Simulation summary

* Au1 Ge1 (space group P6₃/mmc), spin polarisation off: r2SCAN+rVV10 ΔHf 0.12 eV atom⁻¹
* hexagonal InGaO3 (space group P63/mmc): r2SCAN+rVV10 calculated Kane energy parameter of the lowest vertical band-to-band transition 3.14 eV
* Hf2 N3 Zr2 (space group C2/m): r2SCAN redness minus yellowness (a* − b*) -7.6
* Ge1 Sc2 Te4 (space group C2/m): HSE06 calculated direct band gap 1.48 eV
* Sc2Mo (space group C2/m), start: r²SCAN: G0W0@r2SCAN hot-electron lifetime at 2 eV (G0W0) 3.5 fs, inelastic mean free path (IMFP) of 2 eV electrons from G₀W₀ 0.7 nm, inelastic lifetime τ of 2 eV holes in the G0W0 approximation 3.0 fs, hole IMFP at 2 eV (G0W0) 0.7 nm, inelastic mean free path (IMFP) of 5 eV electrons from G₀W₀ 0.2 nm
* pyrophanite (manganese metatitanate): r2SCAN+U r2SCAN+U BTE phonon MFP at 50% thermal conductivity accumulation at 300 K 48.3 nm, four-phonon scattering fraction for heat-carrying modes at 300 K from the Boltzmann transport equation with r2SCAN+U 6.5 %
* cadmium(II) telluride: r2SCAN+rVV10 maximum directional lattice thermal conductivity at 300 K from the Boltzmann transport equation with r2SCAN 5.60 W/m-K
* Sc5Sn3 (space group P63/mcm): r2SCAN intermediate principal plasma energy normalized to the largest 1, solar absorptivity of a planar surface 49 %, luminous transmittance in daylight (10 nm film) 28 %, plasmonic figure of merit −ε′/ε″ at 633 nm 0.03, reflectance (633 nm) 55 %, difference in reflectivity between polarization directions at a wavelength of 633 nm 6 points